Calculated properties

When ordered Mg0.2Zn0.8Pt (space group P4/mmm, No. 123) is calculated with r2SCAN, the 5d orbital population per Pt atom (occupied states) is 9.3, the band center ε_5d − EF of occupied Pt states is -3.35 eV, the 3d orbital population per Zn atom (occupied states) is 10 and the band center ε_3d − EF of occupied Zn states is -7.40 eV. We ran r2SCAN on CsBaHg4 (space group P6/mmm, No. 191) and found that its 5p orbital population per Cs atom (occupied states) is 6.0, its band center ε_5p − EF of occupied Cs states is -10.18 eV, its 5p orbital population per Ba atom (occupied states) is 6.0, its band center ε_5p − EF of occupied Ba states is -14.41 eV, its 5d orbital population per Hg atom (occupied states) is 10 and its band center ε_5d − EF of occupied Hg states is -7.59 eV. When Ti2PtAuAl2 (space group P-6m2, No. 187) is calculated with r2SCAN, the 3d orbital population per Ti atom (occupied states) is 2.9, the band center ε_3d − EF of occupied Ti states is -1.92 eV, the 5d orbital population per Pt atom (occupied states) is 9.0, the band center ε_5d − EF of occupied Pt states is -4.20 eV, the 5d orbital population per Au atom (occupied states) is 9.5 and the band center ε_5d − EF of occupied Au states is -5.92 eV. We ran r2SCAN on La2Pd4ZnSb3 (space group P-4m2, No. 115) and found that its 5d orbital population per La atom (occupied states) is 2.2, its band center ε_5d − EF of occupied La states is -2.36 eV, its 4f orbital population per La atom (occupied states) is 0.2, its band center ε_4f − EF of occupied La states is -1.80 eV, its 4d orbital population per Pd atom (occupied states) is 9.4 and its band center ε_4d − EF of occupied Pd states is -3.44 eV. When Ba2Au5Sn3 (space group Ibam, No. 72) is calculated with r2SCAN, the 5p orbital population per Ba atom (occupied states) is 6.0, the band center ε_5p − EF of occupied Ba states is -13.71 eV, the 5d orbital population per Au atom (occupied states) is 9.7, the band center ε_5d − EF of occupied Au states is -4.59 eV, the 5s orbital population per Sn atom (occupied states) is 1.7 and the band center ε_5s − EF of occupied Sn states is -7.37 eV. We ran r2SCAN on La3CuO6 (space group P2/m, No. 10) and found that its 2p orbital population per O atom (occupied states) is 4.8 and its barycentre of the filled part of the O 2p band referenced to the valence band edge Ev is -1.71 eV. When La2CrVS6 (space group P2_1/c, No. 14) is calculated with r2SCAN, the 5d orbital population per La atom (occupied states) is 1.8, the 4f orbital population per La atom (occupied states) is 0.2, the barycentre of the filled part of the La 4f band referenced to the valence band edge Ev is -1.96 eV, the 3d orbital population per Cr atom (occupied states) is 4.7, the barycentre of the filled part of the Cr 3d band referenced to the valence band edge Ev is -2.54 eV and the 3d orbital population per V atom (occupied states) is 3.6. We ran r2SCAN+U on tetragonal Sr2NiWO6 and found that its 3d orbital population per Ni atom (occupied states) is 8.2, its barycentre of the filled part of the Ni 3d band referenced to the valence band edge Ev is -2.37 eV, its 5d orbital population per W atom (occupied states) is 3.0, its barycentre of the filled part of the W 5d band referenced to the valence band edge Ev is -4.41 eV, its 2p orbital population per O atom (occupied states) is 5.1 and its barycentre of the filled part of the O 2p band referenced to the valence band edge Ev is -2.40 eV. We ran r2SCAN on BiSnTaO6 (space group P-31c, No. 163) and found that its 5p orbital population per Sn atom (occupied states) is 0.8, its barycentre of the filled part of the Sn 5p band referenced to the valence band edge Ev is -4.65 eV, its 5d orbital population per Ta atom (occupied states) is 2.3, its barycentre of the filled part of the Ta 5d band referenced to the valence band edge Ev is -4.37 eV, its 2p orbital population per O atom (occupied states) is 5.0 and its barycentre of the filled part of the O 2p band referenced to the valence band edge Ev is -3.08 eV. We ran r2SCAN+U on MnAsO4·H2O (space group C2/c) and found that its 3d orbital population per Mn atom (occupied states) is 4.9, its barycentre of the filled part of the Mn 3d band referenced to the valence band edge Ev is -3.13 eV, its 1s orbital population per H atom (occupied states) is 0.4, its barycentre of the filled part of the H 1s band referenced to the valence band edge Ev is -7.22 eV, its 4s orbital population per As atom (occupied states) is 0.5 and its barycentre of the filled part of the As 4s band referenced to the valence band edge Ev is -8.98 eV. When C18H20CdN6O8 (space group P-1, No. 2) is calculated with r2SCAN+rVV10, the 4d orbital population per Cd atom (occupied states) is 10, the barycentre of the filled part of the Cd 4d band referenced to the valence band edge Ev is -6.32 eV, the 2p orbital population per C atom (occupied states) is 2.7, the barycentre of the filled part of the C 2p band referenced to the valence band edge Ev is -4.88 eV, the 2p orbital population per O atom (occupied states) is 4.9 and the barycentre of the filled part of the O 2p band referenced to the valence band edge Ev is -3.38 eV. When Sc4Pt2Cu (space group R-3m) is calculated with r2SCAN, the 3d orbital population per Sc atom (occupied states) is 1.8, the band center ε_3d − EF of occupied Sc states is -2.27 eV, the 5d orbital population per Pt atom (occupied states) is 9.0, the band center ε_5d − EF of occupied Pt states is -4.12 eV, the 3d orbital population per Cu atom (occupied states) is 9.7 and the band center ε_3d − EF of occupied Cu states is -3.24 eV. When Li2CdSiO4 (space group Pnma, No. 62) is calculated with r2SCAN, the 4d orbital population per Cd atom (occupied states) is 9.9, the barycentre of the filled part of the Cd 4d band referenced to the valence band edge Ev is -6.17 eV, the 3p orbital population per Si atom (occupied states) is 0.9, the barycentre of the filled part of the Si 3p band referenced to the valence band edge Ev is -3.44 eV, the 2p orbital population per O atom (occupied states) is 5.3 and the barycentre of the filled part of the O 2p band referenced to the valence band edge Ev is -1.97 eV. When BaIrB (space group Cmce, No. 64) is calculated with r2SCAN, the 5p orbital population per Ba atom (occupied states) is 6.0, the band center ε_5p − EF of occupied Ba states is -13.91 eV, the 5d orbital population per Ir atom (occupied states) is 8.1, the band center ε_5d − EF of occupied Ir states is -2.94 eV, the 2p orbital population per B atom (occupied states) is 2.6 and the band center ε_2p − EF of occupied B states is -3.31 eV. We ran r2SCAN+rVV10 on Tl3PuSb2Se6 (space group C2/m, No. 12) and found that its 5s orbital population per Sb atom (occupied states) is 1.9, its barycentre of the filled part of the Sb 5s band referenced to the valence band edge Ev is -8.20 eV, its 5p orbital population per Sb atom (occupied states) is 2.4, its 4p orbital population per Se atom (occupied states) is 4.5 and its barycentre of the filled part of the Se 4p band referenced to the valence band edge Ev is -2.57 eV. When Ba3SrSn4O12 (space group Pmmm, No. 47) is calculated with r2SCAN, the 2p orbital population per O atom (occupied states) is 5.2 and the barycentre of the filled part of the O 2p band referenced to the valence band edge Ev is -1.76 eV. We ran r2SCAN on Ba8Bi4O17 (space group I4mm, No. 107) and found that its 5p orbital population per Ba atom (occupied states) is 5.9, its barycentre of the filled part of the Ba 5p band referenced to the valence band edge Ev is -11.85 eV, its 6s orbital population per Bi atom (occupied states) is 1.1, its barycentre of the filled part of the Bi 6s band referenced to the valence band edge Ev is -9.01 eV, its 6p orbital population per Bi atom (occupied states) is 1.2 and its barycentre of the filled part of the Bi 6p band referenced to the valence band edge Ev is -4.24 eV. We ran r2SCAN on Ni2RhPtGe2 (space group P4mm, No. 99) and found that its 3d orbital population per Ni atom (occupied states) is 8.9, its band center ε_3d − EF of occupied Ni states is -1.92 eV, its 4d orbital population per Rh atom (occupied states) is 8.5, its band center ε_4d − EF of occupied Rh states is -2.28 eV, its 5d orbital population per Pt atom (occupied states) is 9.0 and its band center ε_5d − EF of occupied Pt states is -3.59 eV. When La3Mg3In8 (space group Immm, No. 71) is calculated with r2SCAN, the 5d orbital population per La atom (occupied states) is 2.3, the band center ε_5d − EF of occupied La states is -1.93 eV, the 4f orbital population per La atom (occupied states) is 0.1, the band center ε_4f − EF of occupied La states is -1.30 eV, the 5s orbital population per In atom (occupied states) is 1.1 and the band center ε_5s − EF of occupied In states is -5.97 eV. We ran r2SCAN on HfZr3O (space group Pm-3m, No. 221) and found that its 5d orbital population per Hf atom (occupied states) is 3.0, its band center ε_5d − EF of occupied Hf states is -1.27 eV, its 4d orbital population per Zr atom (occupied states) is 3.0, its band center ε_4d − EF of occupied Zr states is -1.75 eV, its 2p orbital population per O atom (occupied states) is 4.8 and its band center ε_2p − EF of occupied O states is -7.00 eV. We ran r2SCAN on K2Ag2PuS4 (space group C2/m, No. 12) and found that its 3p orbital population per K atom (occupied states) is 6.0, its barycentre of the filled part of the K 3p band referenced to the valence band edge Ev is -13.71 eV, its 4d orbital population per Ag atom (occupied states) is 9.8, its barycentre of the filled part of the Ag 4d band referenced to the valence band edge Ev is -3.64 eV, its 6d orbital population per Pu atom (occupied states) is 2.4 and its 5f orbital population per Pu atom (occupied states) is 5.1. We ran r2SCAN on schreibersite (Fe2NiP) and found that its 3d orbital population per Fe atom (occupied states) is 6.8, its band center ε_3d − EF of occupied Fe states is -2.70 eV, its 3d orbital population per Ni atom (occupied states) is 8.8, its band center ε_3d − EF of occupied Ni states is -2.41 eV, its 3p orbital population per P atom (occupied states) is 3.9 and its band center ε_3p − EF of occupied P states is -5.91 eV. We ran r2SCAN on Y2Pd2Ga (space group Immm) and found that its 4d orbital population per Y atom (occupied states) is 1.9, its band center ε_4d − EF of occupied Y states is -2.37 eV, its 4d orbital population per Pd atom (occupied states) is 9.2, its band center ε_4d − EF of occupied Pd states is -3.63 eV, its 4s orbital population per Ga atom (occupied states) is 1.2 and its band center ε_4s − EF of occupied Ga states is -6.68 eV. We ran r2SCAN+rVV10 on RbAgHgCl5 (space group C2/c, No. 15) and found that its 4p orbital population per Rb atom (occupied states) is 6.0, its band center ε_4p − EF of occupied Rb states is -9.59 eV, its 4d orbital population per Ag atom (occupied states) is 9.5, its band center ε_4d − EF of occupied Ag states is -3.39 eV, its 5d orbital population per Hg atom (occupied states) is 9.9 and its band center ε_5d − EF of occupied Hg states is -6.28 eV.